DFT results

Crystal & System & Theory & Clamped-ion e33 [C/m2] & e33 − e33^(0), with e33^(0) the clamped-ion term [C/m2] & Elastic stiffness coefficient C33, clamped-ion contribution [GPa] \\
\hline
w-GaN:In with In at 33.3% of cation sites & (0001) film, 0% biaxial strain, one Ga$_{32}$In$_{16}$N$_{48}$ SQS, single-domain & r²SCAN+rVV10 & -0.85 & 1.83 & 404 \\
w-GaN:Gd with Gd at 16.7% of cation sites & (0001) film, +1% biaxial strain, one Ga$_{40}$Gd$_{8}$N$_{48}$ SQS, single-domain & r²SCAN+rVV10 & -0.84 & 2.25 & 378 \\
w-Al$_{0.75}$Sc$_{0.25}$N:Lu with Lu at 2.08% of cation sites & zero external stress, random alloy modelled by one Al$_{35}$Sc$_{12}$LuN$_{48}$ SQS, no domain walls & r²SCAN+rVV10 & -0.50 & 2.74 & 383 \\
polar orthorhombic (Pca21) HfO2 with Sc on 12.5% of the cation sites and Ta on 12.5% of the cation sites & stress-free, one quasi-random Hf24Sc4Ta4O64 cell, single domain, axis 1 the long one and 3 along the polarization as counted from fluorite & r²SCAN+rVV10 & 0.63 & -2.02 & 455 \\
polar Pca2₁ phase of HfO$_{2}$ with 12.5 cat.% Sc and compensating vacancies on 3.12% of O sites & Hf$_{28}$Sc$_{4}$O$_{62}$ SQS (one configuration), (001) film, in-plane strain -2% biaxial, single domain, long axis labelled 1, polarization axis labelled 3 with its sense taken from the fluorite parent & r²SCAN+rVV10 & 0.55 & -1.12 & 468 \\
wurtzite Al0.67Sc0.33N with Zn on 4.17% of the cation sites and Si on 4.17% of the cation sites & stress-free, one quasi-random Al28Sc16Si2Zn2N48 cell, single domain & r²SCAN+rVV10 & -0.55 & 3.04 & 369 \\
polar orthorhombic (Pca21) HfO$_{2}$ with Ti on 12.5% of the cation sites & Hf$_{28}$Ti$_{4}$O$_{64}$ SQS (one configuration), (001) film, in-plane strain -2% biaxial, single domain, long axis labelled 1, polarization axis labelled 3 with its sense taken from the fluorite parent & r²SCAN+rVV10 & 0.68 & -1.40 & 468 \\
polar orthorhombic (Pca21) ZrO$_{2}$ with Si on 6.25% of the cation sites & Zr$_{30}$Si$_{2}$O$_{64}$ SQS (one configuration), (001) film, in-plane strain -1% biaxial, single domain, long axis labelled 1, polarization axis labelled 3 with its sense taken from the fluorite parent & r²SCAN+rVV10 & 0.56 & -1.93 & 457 \\